1. LaPdRuSn₂ in I-4m2, no. 119: DFT-PBE lowest optical phonon frequency at Γ (imaginary shown as negative) 70.73 cm⁻¹
2. MgCu₃ in R-3m, no. 166: EAM (force field) lowest optical phonon frequency at Γ (imaginary shown as negative) 70.74 cm⁻¹
3. Zr₃CN in R-3, no. 148: DFT-PBEsol lowest optical phonon frequency at Γ (imaginary shown as negative) 136.9 cm⁻¹
4. Ga₄C₃ in R-3m, no. 166: PET-OMAD-S (machine-learned potential) lowest optical phonon frequency at Γ (imaginary shown as negative) 89.72 cm⁻¹
5. Ta₅NbC₆ in C2/m, no. 12: PET-OMAD-S (machine-learned potential) lowest optical phonon frequency at Γ (imaginary shown as negative) 85.93 cm⁻¹
6. IrRhZnGe in F-43m, no. 216: PET-OMat-S (machine-learned potential) lowest optical phonon frequency at Γ (imaginary shown as negative) 137.3 cm⁻¹
7. In₃P₂As in I-4m2, no. 119: MACE-MPA-0 (machine-learned potential) lowest optical phonon frequency at Γ (imaginary shown as negative) 60.81 cm⁻¹
8. Cd₂AsI in P3m1, no. 156: PBE+D3(BJ) lowest optical phonon frequency at Γ (imaginary shown as negative) 27.92 cm⁻¹
9. HfTa₂Si₆ in C222, no. 21: PET-OMAD-S (machine-learned potential) lowest optical phonon frequency at Γ (imaginary shown as negative) 102.3 cm⁻¹
10. PtNiGeSi in P4mm, no. 99: DFT-PBEsol lowest optical phonon frequency at Γ (imaginary shown as negative) 126.8 cm⁻¹
11. TiMoN₂ in P-6m2, no. 187: DFT-PBEsol lowest optical phonon frequency at Γ (imaginary shown as negative) 246.1 cm⁻¹
12. GaAl4As5 in Cm: PET-OMat-S (machine-learned potential) lowest optical phonon frequency at Γ (imaginary shown as negative) 74.37 cm⁻¹
13. ordered Sc₀.₆Al₀.₄N in Immm, no. 71: DFT-PBE lowest optical phonon frequency at Γ (imaginary shown as negative) 89.24 cm⁻¹
14. ordered HgSe₀.₈Te₀.₂ in I-4m2, no. 119: Stillinger-Weber (force field) lowest optical phonon frequency at Γ (imaginary shown as negative) 33.04 cm⁻¹
15. InGaAlN3 in P21: PET-OMat-S (machine-learned potential) lowest optical phonon frequency at Γ (imaginary shown as negative) 119.2 cm⁻¹
16. Si₃GeSn₂ in Imm2, no. 44: PET-OMAD-S (machine-learned potential) lowest optical phonon frequency at Γ (imaginary shown as negative) 54.43 cm⁻¹